Task: estimate the DFT (PBEsol) result for a neutral Ti-on-Zr antisite in Sr2ZrTiO6 [C2/m] (40-atom cell, from the pure elements).
Answer: formation energy 0.75 eV

Task: estimate the DFT (PBEsol) result for Ga substituting for Pd in TiPd2 [I4/mmm] (1 in 18).
Answer: density of states N(E) averaged over approximately EF ± 0.4 eV 0.591 states/eV per atom

Q: What does DFT (PBEsol) give for tetragonal Rh₄Ni₃Ge [I4/mmm]?
A: The unit-cell parameter a is 3.814 Å, the unit cell dimension c is 13.66 Å, the mass density is 11.04 g cm⁻³, the avg. NN distance rNN is 2.545 Å and the minimum interatomic distance is 2.539 Å.

Task: estimate the r2SCAN meta-GGA result for Cd substituting for Nb in Sr2AlNbO6 [Fm-3m] (1 in 4).
Answer: total spin magnetic moment of the cell 3 μ_B and highest spin magnetic moment among all atomic sites 0.287 μ_B

Q: What does DFT (PBEsol) give for orthorhombic Zr₆FeNi [Fmmm]?
A: The computed band gap is 0.00 eV.

Task: estimate the r2SCAN+SOC result for the (001) surface plane of monoclinic Sr₂NbN₃ [C2/c] (12.5 Å film) (remark: doubtful: it includes the strain energy of another functional's geometry).
Answer: surface energy per unit area 0.97 J/m^2

Q: What does DFT (PBEsol) give for the (101) surface plane of tetragonal Fe₄Pt₅Ni₄ [I4/m] (6.9 Å film)?
A: The surface energy per unit area is 2.60 J/m^2.

Q: What does r2SCAN meta-GGA give for orthorhombic LuScCu₂O₂SeS [Imm2]?
A: The reciprocal of the direction-averaged inverse hole effective mass is 0.723 m0.